Simulation summary

- ScGe2 (Cmcm), +2.4% uniaxial strain along [001]: MS1 density of states within about 0.2 eV of the Fermi level 0.373 states/eV per atom
- Y4C2SbP (P-6m2): r2SCAN-L calculated band gap 0.0 eV